HSE06 gives Pb2SnS2Se (space group P1) a calculated largest eigenvalue gap in the neighborhood of the Fermi level of 0.263 eV and a calculated HOMO-LUMO gap of 0.263 eV. r2SCAN gives Ti4Hf3CN6 (space group R3m) a length of lattice vector a of 3.113 Å and a length of lattice vector c of 52.84 Å. r2SCAN+SOC predicts that Zn incorporated on the In sublattice (Zn_In) in Mg9InSn2 intermetallic (space group P4/mmm) (substituted fraction x = 1/4) has a DOS near EF (about ±0.4 eV) of 0.358 states/eV per atom. r2SCAN gives RuCo2Al (space group Fm-3m) a Debye temperature from elastic constants of 505.3 K. When Al (fcc, Fm-3m) is measured, the work function is 4.2 eV (photoelectric). HSE06 gives the (11-20) surface of Al (space group R-3m) (11.4 Å film) (remark: doubtful) a workfunction of 4.15 eV. SCAN+rVV10 predicts that a two-dimensional crystal of vanadium diselenide (space group P-6m2) (3-layer slab) (remark: doubtful) has an IP of 5.62 eV. vdW-DF3-opt1 gives the (010) surface of zirconium titanium carbide (Zr2Ti2C3) (space group C2/m) (6.5 Å thick film) a workfunction of 3.42 eV. r2SCAN gives the (11-20) surface of BaRhZn2 intermetallic (space group R3m) (6.5 Å thick film) a workfunction of 2.90 eV. r2SCAN+D3(BJ)-ATM predicts that the (11-20) surface of magnesium bismuth oxide (MgBiO3) (space group R-3) (8.4 Å thick film) has an electron affinity of 4.88 eV. AM05 gives a neutral Sn vacancy (V_Sn) (site 2 of 2) in MgSn3 intermetallic (space group I4/mmm) (32-atom host supercell) a DOS near EF (about ±0.4 eV) of 0.517 states/eV per atom. r2SCAN predicts that a neutral Na-on-K antisite (Na_K) in CoNaK2N6O12 (space group Fm-3) (44-atom host supercell) has a mean radial shift ⟨Δr⟩ of the defect's first neighbours (negative if inward) of -0.044 Å and a maximum atomic displacement in the host lattice of 0.058 Å. MACE-MPA-0 (machine-learned potential) gives Sn substituting for Ge (site 1 of 2) in Si4CGe3 (space group P-4m2) (1 in 12) a ΔE_sub of 0.52 eV. r2SCAN predicts that a neutral Zn vacancy (V_Zn) (site 1 of 3) in La2Zn4InGa3 intermetallic (space group P-4m2) (30-atom host supercell) has a mean radial shift ⟨Δr⟩ of the defect's first neighbours (negative if inward) of -0.089 Å and a maximum atomic displacement in the host lattice of 0.107 Å. r2SCAN gives Rh incorporated on the Ge sublattice (Rh_Ge) in germanium disulfide (space group I-42d) (substituted fraction x = 1/10) a length of lattice vector a of 5.682 Å, a length of lattice vector c of 8.946 Å, a ⟨d⟩ from the doped site to its 4 NNs of 2.231 Å and a per-atom volume change ΔV/V0 of -0.015 %. r2SCAN gives magnesium beryllium lead arsenide (MgBePb2As4) (space group I-4) an elastic constant C44 of 36.02 GPa, an isotropic Poisson ratio (VRH) of 0.282, a longitudinal acoustic velocity (polycrystalline average) of 3.888 km/s, a shear sound speed (polycrystalline) of 2.141 km/s and a Debye temperature from elastic constants of 239.4 K. HSE06+D3 gives Bi2Sb4Se9 (space group P-1) a mixing energy relative to Bi2Se3 and Sb2Se3 in the R-3m structure of -2.901 meV/atom. r2SCAN predicts that Te substituting for As in B4PAsSb2 (space group Pmm2) (1 in 8) (remark: doubtful) has a ΔE_sub of 1.93 eV. PBEsol gives Ra2SH2 (space group I4/mmm) a cell volume per atom of 23.9 Å³ per atom. PBEsol predicts that a (001)-oriented film of Ni3GeSi2 (~8 Å slab cut parallel to {101} of the tetragonal parent structure, with Co occupying the outermost Ni sites) has a DOS near EF (about ±0.2 eV) of 0.573 states/eV per atom, a spin polarization around the Fermi energy of -22.58 % and a largest single-site spin moment (m_max) of 0.663 Bohr magnetons. PET-MAD-S 1.6 (machine-learned potential) gives Y2Au2Zn3 intermetallic (space group C2/m) an isotropic shear modulus μ (Hill approximation) of 31.32 GPa, an E_VRH of 83.94 GPa, an isotropic Poisson ratio (VRH) of 0.340, a longitudinal acoustic velocity (polycrystalline average) of 3.729 km/s, a shear sound speed (polycrystalline) of 1.835 km/s and a Debye temperature from elastic constants of 227.6 K. r2SCAN gives Cd substituting for Tl in RbTlI2 (space group R3m) (1 in 7) a net spin magnetisation per cell of 1 Bohr magnetons and a largest single-site spin moment (m_max) of 0.533 Bohr magnetons. HISS gives the (11-20) surface of SrCaNiZn intermetallic (space group R3m) (8.3 Å thick film) (remark: doubtful: it includes the strain energy of another functional's geometry) a surface energy σ of 0.64 J/m^2. MACE-MPA-0 (machine-learned potential) predicts that Zr2BN (space group Cmcm) has a cell volume per atom of 13.0 Å³ per atom. LDA gives a two-dimensional crystal of antimony trisulfide (space group P21/c) (2-layer slab) an electron affinity of 4.05 eV. LDA predicts that a (110)-oriented film of AuSn intermetallic (thickness: approx. 15 Å) has a workfunction of 4.55 eV. LDA predicts that the (100) surface of LaZnAl intermetallic (space group C2/m) (7.6 Å thick film) (remark: doubtful: it includes the strain energy of another functional's geometry) has a surface energy σ of 1.34 J/m^2. optPBE-vdW gives Sc4RhPd2Ga intermetallic (space group R-3m) a DOS near EF (about ±0.4 eV) of 0.649 states/eV per atom. r2SCAN gives B3P2As (space group Pmm2) a length of lattice vector a of 3.263 Å, a unit-cell parameter b of 9.796 Å and a length of lattice vector c of 4.616 Å. r2SCAN predicts that the (110) surface of Y4AgIn intermetallic (space group P4/mmm) (5.0 Å thick film) has a surface energy σ of 0.96 J/m^2. PBEsol gives Pb6Te3SeBr4 (space group P1) (remark: doubtful) a hole eff. mass (directional harmonic avg.) of 0.497 mₑ. r2SCAN+SOC gives the (100) surface of La2Ru2Al intermetallic (space group Immm) (4.0 Å thick film) (remark: doubtful: it includes the strain energy of another functional's geometry) a surface energy σ of 1.04 J/m^2. OFR2 predicts that the neutral Mn self-interstitial (Mn_i) in manganese chromium oxide (Mn4CrO8) (space group C2/m) (26-atom host supercell) (remark: not the ground state) has a DOS near EF (about ±0.4 eV) of 0.379 states/eV per atom, a spin polarization around the Fermi energy of -10.19 %, a net spin magnetisation per cell of 40.26 Bohr magnetons and a largest single-site spin moment (m_max) of 4.268 Bohr magnetons.